Relaxed structures from a DFT study of these cases:
- S on Si's site with added H near the interface of HfO2/SiO2 on Si0.75Ge0.25(001) strained to Si
- S on Si's site near the interface of HfO2/SiO2 on Si0.75Ge0.25(001) strained to Si

They can include metastable forms and reference structures, such as a clean host or a free molecule. Learned potentials proposed many of the starting structures, and made any amorphous part.

A periodic cell (Ge22H5Hf33O130SSi99, net moment 1 μB), relaxed in HSE06:
290
Lattice="10.8885 0 0 0 10.8885 0 1.0626 -0.3853 38.1647" pbc="T T T"
O 2.844 2.755 0.091
O 8.316 8.126 0.144
Si 4.046 3.852 0.225
Si 9.478 9.261 0.206
Si 1.6 1.737 0.334
Si 2.002 7.059 0.292
Si 4.071 9.384 0.28
Si 7.207 6.976 0.408
Si 7.501 1.792 0.493
Si 9.137 3.556 0.496
Ge 2.832 0.049 1.546
Si 0.247 8.131 1.496
Si 8.516 0.041 1.633
Si 5.676 2.766 1.599
Si 3.07 5.501 1.63
Ge 5.586 8.174 1.632
Ge 8.302 5.379 1.737
Ge 0.066 2.743 1.766
Si 4.303 1.373 2.929
Ge 1.558 4.208 2.987
Si 9.814 6.782 2.952
Si 1.518 9.512 2.964
Ge 7.022 9.608 2.965
Si 6.907 4.073 3.123
Si 4.333 6.793 3.105
Si 9.766 1.278 3.171
Ge 2.937 2.732 4.34
Ge 8.408 8.151 4.335
Si 5.62 0.044 4.36
Si 8.339 2.699 4.409
Si 0.202 5.502 4.423
Si 2.909 8.19 4.355
Si 5.646 5.453 4.498
Si 0.259 10.829 4.462
Si 9.726 4.085 5.747
Si 1.563 6.849 5.743
Si 4.286 9.551 5.731
Si 1.595 1.359 5.777
Si 6.987 1.353 5.751
Si 4.254 4.098 5.778
Si 7.044 6.807 5.79
Si 9.745 9.508 5.769
Si 2.969 0.033 7.138
Ge 8.37 -0.012 7.143
Si 0.198 2.717 7.108
Ge 5.613 2.706 7.127
Si 8.415 5.462 7.144
Si 5.663 8.192 7.094
Ge 2.898 5.479 7.15
Ge 11.07 8.139 7.169
Si 9.768 1.364 8.518
Si 1.496 4.095 8.499
Ge 7.003 4.117 8.51
Si 4.313 6.868 8.484
Si 7.007 9.488 8.524
Ge 1.57 9.575 8.531
Si 4.289 1.355 8.559
Si 9.714 6.786 8.59
Si 2.9 2.784 9.818
Si 5.637 5.529 9.844
Si 5.692 -0.022 9.87
Si 11.063 0.002 9.932
Ge 8.366 2.69 9.915
Si 11.076 5.43 9.94
Ge 2.963 8.187 9.947
Si 8.36 8.165 9.944
Si 4.22 4.22 11.14
Si 1.605 1.39 11.158
Si 7.085 1.206 11.258
Si 9.7 4.076 11.283
Si 1.55 6.804 11.302
Si 6.98 6.795 11.281
Si 4.402 9.552 11.283
Si 9.713 9.52 11.353
H 5.093 3.329 11.935
Ge 11.07 2.636 12.549
Ge 3.088 0.159 12.551
Si 2.982 5.534 12.641
Ge 8.276 5.38 12.701
Ge 5.693 8.164 12.745
Si 11.104 8.159 12.684
Si 8.354 -0.049 12.788
S 6.191 2.216 13.707
Ge 1.601 4.071 13.844
Si 1.689 9.606 13.858
Si 9.763 1.315 14.069
Si 9.728 6.784 14.081
Si 4.224 6.877 14.158
Si 4.345 1.26 14.342
Ge 7.034 9.501 14.342
Si 7.054 4.095 14.411
Si 10.997 5.21 15.247
Si 0.566 0.179 15.276
Si 2.643 2.542 15.268
Si 8.839 2.976 15.438
Si 3.231 8.695 15.365
Si 5.798 5.777 15.505
Si 5.051 10.257 15.531
Si 8.25 7.816 15.623
O 1.578 1.39 15.711
O 10.003 4.047 15.896
O 7.035 6.763 15.898
H 0.885 5.876 16.314
O 3.001 3.37 16.609
O 11.214 10.252 16.684
O 8.305 2.167 16.755
O 2.427 8.578 16.823
O 5.075 5.457 16.926
H 5.338 10.572 16.959
O 8.89 8.068 17.119
Si 1.27 9.36 17.672
O 6.504 3.577 17.98
Si 7.881 2.744 18.204
Si 2.586 3.395 18.167
O 10.059 5.936 18.166
O 1.079 4.008 18.319
Si 5.327 4.645 18.293
Si 9.775 7.517 18.37
O 11.187 8.297 18.402
O 2.665 1.901 18.742
O 9.217 3.524 18.727
O 3.857 4.181 18.826
O 1.987 10.262 18.81
Si 10.508 4.532 18.854
O 7.413 1.567 19.181
O 5.972 5.544 19.47
Si 2.064 0.743 19.676
O 8.99 7.743 19.799
O 0.557 1.238 20.045
O 6.647 10.095 20.144
Si 7.515 0.563 20.429
O 10.713 4.798 20.42
O 9.11 0.271 20.589
O 2.922 0.572 21.027
Si 6.374 5.186 20.996
Si 10.379 1.027 21.212
O 7.808 4.531 21.291
Si 9.18 7.987 21.394
Hf 5.983 8.808 21.466
O 5.262 4.164 21.616
O 6.36 6.666 21.677
O 7.072 1.203 21.831
O 3.233 5.764 21.838
O 10.344 8.945 21.771
Hf 9.7 4.465 22.012
O 4.141 8.232 22.045
O 10.032 2.416 22.05
O 9.299 6.581 22.25
O 7.835 8.566 22.209
O 2.839 3.149 22.338
O 1.546 7.711 22.314
Si 3.868 4.374 22.366
O 11.019 0.275 22.497
Si 3.004 7.194 22.538
O 5.393 10.266 22.749
Hf 3.129 1.035 22.94
O 11.266 4.807 23.328
Hf 0.684 9.236 23.292
O 2.578 9.962 23.449
Hf 7.562 6.641 23.501
Hf 6.567 0.844 23.71
O 4.88 1.939 23.748
O 1.574 1.816 23.882
O 3.822 4.605 24.019
O 6.457 5.013 23.994
Hf 10.425 1.541 24.113
O 8.842 4.87 24.121
O 8.397 1.99 24.173
O 3.334 7.216 24.21
O 5.864 7.611 24.219
Hf 1.83 3.827 24.348
Hf 4.427 9.196 24.297
O 11.451 7.829 24.825
Hf 10.412 6.037 24.902
O 10.625 10.611 24.898
O 8.715 7.444 24.956
O 6.208 10.149 25.066
O 3.703 0.326 25.233
Hf 7.486 3.61 25.182
Hf 5.028 5.918 25.158
O 10.995 3.057 25.425
O 1.362 5.482 25.629
O 6.565 1.674 25.701
Hf 4.526 2.186 25.877
O 2.702 3.001 26.059
O 5.571 4.005 26.096
Hf 2.143 7.314 26.176
O 3.696 8.771 26.195
O 6.686 6.262 26.495
O 3.741 6.024 26.674
O 8.596 9.764 26.692
O 9.774 5.993 26.776
Hf 6.811 -0.253 26.928
O 1.446 0.767 27.019
Hf 8.287 7.577 26.954
O 1.267 9.115 27.038
Hf 10.515 10.424 26.953
O 7.974 3.749 27.077
Hf 3.007 10.466 27.079
O 9.919 1.451 27.209
Hf 0.924 2.704 27.326
O 4.682 0.889 27.513
O 6.495 8.811 27.727
Hf 6.499 4.911 28.063
O 1.932 6.897 28.233
O 9.96 7.927 28.191
O 7.252 1.132 28.351
O 10.375 3.907 28.365
Hf 8.862 2.492 28.544
O 2.23 3.778 28.483
O 4.897 3.669 28.629
Hf 3.365 5.462 28.655
O 8.011 6.166 28.712
Hf 9.944 5.849 28.914
O 5.205 6.386 29.01
O 2.758 9.711 29.039
O 10.611 10.321 29.031
Hf 0.819 8.502 29.14
Hf 5.586 1.875 29.365
O 0.913 1.859 29.518
O 7.287 3.458 29.573
Hf 5.758 8.321 29.556
O 5.396 10.471 29.808
O 3.722 1.498 30.06
O 11.057 6.925 30.274
O 9.26 1.864 30.431
Hf 2.348 2.96 30.363
O 2.887 5.093 30.538
O 7.37 8.201 30.537
Hf 10.884 0.475 30.744
Hf 3.603 10.357 30.685
O 9.533 4.639 30.914
O 0.888 9.346 31.046
O 4.403 8.471 31.057
O 5.845 2.484 31.404
Hf 7.92 3.228 31.562
O 1.937 0.832 31.76
O 1.054 3.673 31.821
Si 10.575 4.481 32.127
Si 7.706 8.395 32.102
O 3.5 3.372 32.222
O 7.065 4.912 32.243
Hf 11.153 7.85 32.303
O 9.87 0.085 32.435
O 2.39 7.199 32.42
O 9.164 7.832 32.36
O 7.458 9.939 32.477
Hf 2.508 5.174 32.617
Si 4.82 2.584 32.671
O 7.804 1.692 32.791
O 11.234 5.796 32.776
O 6.499 7.578 32.916
O 3.205 9.826 32.859
O 4.243 1.103 33.033
Si 8.403 0.233 33.083
Si 2.735 0.459 33.148
O 4.726 5.94 33.103
Hf 4.049 7.939 33.123
O 9.765 3.568 33.232
Si 6.373 5.928 33.251
O 5.423 3.293 34.007
O 11.182 8.699 34.094
O 1.912 0.767 34.463
O 2.436 5.185 34.576
O 8.256 0.047 34.704
O 7.182 5.829 34.662
Si 9.977 3.412 34.892
O 3.412 7.594 34.976
O 11.504 2.865 35.231
O 8.79 2.477 35.42
O 9.623 4.886 35.432
O 9.259 7.442 35.404
O 3.481 2.511 35.486
Si 5.104 2.77 35.533
Si 10.753 8.117 35.526
Si 1.949 1.937 35.594
Si 8.482 6.04 35.623
Si 2.438 6.433 35.598
Si 7.801 1.218 35.715
O 6.191 1.546 35.662
O 11.821 6.962 35.881
O 5.436 3.762 36.784
O 10.809 9.187 36.776
O 1.863 1.24 37.05
O 2.844 5.859 37.065
O 7.864 5.972 37.119
O 8.116 0.755 37.218
H 5.787 9.571 37.239
H 10.691 3.604 37.341
O 4.016 7.908 37.973

A periodic cell (Ge22H5Hf33O130SSi99, charge -1), relaxed in HSE06:
290
Lattice="10.8885 0 0 0 10.8885 0 1.0626 -0.3853 38.1647" pbc="T T T"
O 2.847 2.745 0.074
O 8.318 8.115 0.128
Si 4.046 3.844 0.235
Si 9.477 9.253 0.215
Si 1.603 1.729 0.339
Si 2.001 7.053 0.301
Si 4.073 9.373 0.284
Si 7.207 6.969 0.415
Si 7.5 1.784 0.501
Si 9.136 3.546 0.499
Ge 2.835 0.039 1.55
Si 0.247 8.124 1.505
Si 8.512 0.032 1.64
Si 5.676 2.756 1.609
Si 3.065 5.493 1.638
Ge 5.586 8.165 1.639
Ge 8.304 5.37 1.74
Ge 0.069 2.737 1.77
Si 4.304 1.361 2.939
Ge 1.557 4.199 3.001
Si 9.815 6.771 2.96
Si 1.522 9.504 2.972
Ge 7.02 9.598 2.976
Si 6.913 4.064 3.131
Si 4.333 6.784 3.114
Si 9.767 1.271 3.175
Ge 2.942 2.724 4.349
Ge 8.407 8.137 4.341
Si 5.618 0.029 4.375
Si 8.347 2.692 4.422
Si 0.2 5.494 4.438
Si 2.91 8.183 4.37
Si 5.645 5.439 4.504
Si 0.263 10.824 4.465
Si 6.985 1.347 5.757
Si 1.598 1.355 5.783
Si 4.258 4.087 5.793
Si 9.728 4.079 5.773
Si 1.567 6.838 5.758
Si 7.039 6.795 5.796
Si 4.283 9.54 5.758
Si 9.751 9.494 5.764
Ge 8.376 -0.026 7.129
Si 0.231 2.726 7.128
Ge 5.618 2.696 7.146
Si 5.646 8.151 7.116
Si 2.968 0.041 7.157
Ge 2.9 5.467 7.168
Si 8.397 5.455 7.163
Ge 11.071 8.132 7.177
Si 9.79 1.349 8.487
Ge 6.98 4.124 8.545
Si 4.327 6.805 8.536
Si 7.018 9.454 8.497
Ge 1.574 9.566 8.539
Si 4.279 1.367 8.589
Si 1.549 4.072 8.553
Si 9.714 6.776 8.595
Si 5.698 -0.063 9.821
Si 11.063 0.004 9.929
Ge 8.396 2.671 9.864
Si 3.007 2.854 9.931
Si 11.086 5.428 9.941
Ge 2.957 8.163 9.946
Si 8.352 8.153 9.948
Si 5.55 5.412 9.959
Si 1.612 1.413 11.123
Si 7.048 1.236 11.202
Si 9.701 4.062 11.262
Si 1.523 6.822 11.318
Si 6.949 6.773 11.255
Si 4.407 9.534 11.262
Si 9.668 9.559 11.354
Si 4.419 4.014 11.475
H 6.063 2.19 11.762
Ge 3.079 0.157 12.496
Ge 11.079 2.641 12.541
Si 2.993 5.521 12.573
Ge 8.257 5.367 12.659
Ge 5.678 8.144 12.741
Si 11.062 8.196 12.675
Si 8.291 0.008 12.792
Ge 1.589 4.116 13.825
Si 1.672 9.627 13.838
Si 9.743 1.347 14.057
Si 9.688 6.8 14.053
Si 4.178 6.859 14.136
Si 4.281 1.273 14.287
S 6.266 2.094 14.337
Ge 6.986 9.524 14.329
Si 7.028 4.109 14.368
Si 2.602 2.56 15.24
Si 10.983 5.253 15.219
Si 0.542 0.204 15.253
Si 3.2 8.681 15.336
Si 8.845 3.029 15.427
Si 5.785 5.79 15.473
Si 4.978 10.268 15.497
Si 8.217 7.839 15.6
O 1.513 1.438 15.718
O 10.004 4.1 15.909
O 6.991 6.807 15.894
H 0.868 5.937 16.282
O 3.004 3.369 16.592
O 11.198 10.267 16.666
O 8.371 2.216 16.773
O 2.396 8.569 16.806
O 5.083 5.446 16.91
H 5.264 10.586 16.926
O 8.87 8.071 17.108
Si 1.252 9.37 17.643
O 6.533 3.594 18.018
Si 2.597 3.404 18.143
Si 7.915 2.766 18.207
O 10.064 5.956 18.181
O 1.097 4.029 18.324
Si 5.337 4.652 18.275
Si 9.761 7.536 18.352
O 11.162 8.33 18.405
O 2.664 1.913 18.738
O 9.237 3.544 18.78
O 3.871 4.178 18.816
O 1.978 10.269 18.79
Si 10.528 4.554 18.852
O 7.451 1.572 19.175
O 5.957 5.567 19.466
Si 2.057 0.748 19.648
O 8.98 7.757 19.797
O 11.441 1.243 20.034
O 6.65 10.108 20.143
Si 7.521 0.576 20.421
O 10.743 4.827 20.425
O 9.109 0.264 20.617
O 2.91 0.576 21.011
Si 6.367 5.196 20.981
Si 10.385 1.032 21.205
O 7.805 4.551 21.294
Si 9.176 7.994 21.387
Hf 5.984 8.811 21.446
O 5.263 4.17 21.613
O 6.35 6.67 21.679
O 7.064 1.22 21.822
O 3.232 5.772 21.835
O 10.334 8.952 21.787
O 10.037 2.421 22.048
Hf 9.706 4.476 21.987
O 4.144 8.241 22.061
O 7.827 8.567 22.205
O 2.835 3.157 22.33
O 9.3 6.589 22.25
O 1.547 7.721 22.312
Si 3.867 4.38 22.357
O 11.038 0.286 22.491
Si 3.004 7.201 22.537
O 5.401 10.264 22.74
Hf 3.12 1.042 22.913
O 11.262 4.81 23.326
Hf 0.685 9.245 23.29
O 2.583 9.973 23.446
Hf 7.558 6.637 23.489
Hf 6.565 0.849 23.695
O 4.871 1.934 23.738
O 1.578 1.824 23.881
O 3.821 4.607 24.013
O 6.454 5.011 23.995
Hf 10.427 1.551 24.101
O 8.84 4.873 24.12
O 8.398 1.991 24.17
O 3.33 7.217 24.211
O 5.862 7.607 24.226
Hf 1.83 3.833 24.342
Hf 4.431 9.197 24.288
O 11.449 7.837 24.823
Hf 10.409 6.043 24.891
O 10.625 10.62 24.893
O 8.708 7.446 24.951
O 6.211 10.151 25.058
O 3.706 0.324 25.242
Hf 7.488 3.612 25.178
Hf 5.026 5.918 25.157
O 10.995 3.059 25.422
O 1.358 5.488 25.624
O 6.561 1.677 25.691
Hf 4.522 2.184 25.867
O 2.701 3.007 26.056
O 5.57 4.005 26.098
Hf 2.142 7.318 26.172
O 3.696 8.771 26.191
O 6.684 6.265 26.497
O 3.738 6.024 26.672
O 8.598 9.767 26.688
O 9.773 5.998 26.769
Hf 6.814 -0.247 26.918
Hf 8.286 7.578 26.947
Hf 10.518 10.428 26.947
O 1.449 0.769 27.019
O 1.268 9.119 27.037
O 7.974 3.751 27.074
Hf 3.011 10.467 27.077
O 9.921 1.454 27.21
Hf 0.926 2.706 27.322
O 4.684 0.897 27.513
O 6.492 8.82 27.724
Hf 6.498 4.912 28.061
O 1.932 6.901 28.23
O 9.96 7.929 28.188
O 7.253 1.136 28.345
O 10.376 3.911 28.36
Hf 8.863 2.496 28.543
O 2.23 3.782 28.48
O 4.896 3.677 28.635
Hf 3.365 5.466 28.654
O 8.012 6.167 28.71
Hf 9.944 5.853 28.91
O 5.204 6.393 29.008
O 2.761 9.713 29.041
O 10.612 10.324 29.028
Hf 0.818 8.505 29.139
Hf 5.586 1.878 29.363
O 0.913 1.863 29.517
O 7.288 3.459 29.571
Hf 5.757 8.328 29.553
O 5.398 10.479 29.811
O 3.721 1.502 30.055
O 11.057 6.926 30.27
O 9.26 1.866 30.427
Hf 2.348 2.964 30.361
O 2.885 5.096 30.536
O 7.369 8.202 30.532
Hf 10.884 0.477 30.742
Hf 3.605 10.362 30.687
O 9.534 4.64 30.911
O 0.884 9.348 31.045
O 4.405 8.476 31.056
O 5.844 2.488 31.402
Hf 7.92 3.231 31.562
O 1.937 0.832 31.756
O 1.054 3.674 31.819
Si 10.574 4.481 32.126
Si 7.706 8.394 32.098
O 3.5 3.374 32.219
O 7.064 4.914 32.239
Hf 11.154 7.852 32.307
O 9.87 0.087 32.431
O 2.39 7.201 32.417
O 9.164 7.832 32.351
O 7.46 9.939 32.472
Hf 2.507 5.174 32.619
Si 4.82 2.586 32.672
O 7.802 1.69 32.783
O 11.234 5.797 32.772
O 6.501 7.579 32.913
O 3.203 9.826 32.856
O 4.242 1.102 33.022
Si 8.402 0.234 33.082
Si 2.733 0.46 33.148
O 4.726 5.942 33.099
Hf 4.047 7.939 33.126
O 9.762 3.569 33.228
Si 6.373 5.929 33.252
O 5.422 3.293 34.007
O 11.175 8.702 34.093
O 1.91 0.768 34.46
O 2.44 5.187 34.573
O 8.254 0.047 34.7
O 7.182 5.829 34.659
Si 9.977 3.411 34.893
O 3.411 7.593 34.972
O 11.505 2.864 35.221
O 8.787 2.474 35.409
O 9.621 4.887 35.425
O 9.257 7.44 35.395
O 3.48 2.511 35.474
Si 5.104 2.769 35.539
Si 10.748 8.118 35.529
Si 1.95 1.935 35.597
Si 8.48 6.04 35.627
Si 2.437 6.431 35.603
Si 7.8 1.216 35.718
O 6.19 1.542 35.653
O 11.818 6.957 35.863
O 5.438 3.758 36.786
O 10.81 9.181 36.777
O 1.864 1.236 37.047
O 2.838 5.857 37.065
O 7.863 5.969 37.118
O 8.118 0.753 37.215
H 5.787 9.555 37.239
H 10.68 3.584 37.335
O 4.018 7.896 37.967
